{"formula": "Ca₂ScO₃", "case": "(001) surface slab, ~10 Å slab cut parallel to {110} of the cubic parent structure, with Mg occupying the outermost Ca sites", "xc": "r2SCAN", "mean density of states in a window of roughly ±0.2 eV centred on EF [states/eV per atom]": 0.252}
{"formula": "YNiGa", "sg": "#62", "case": "(0 1 0) surface, d_slab = 4.2 Å", "xc": "PBEsol", "mean density of states in a window of roughly ±0.2 eV centred on EF [states/eV per atom]": 0.893}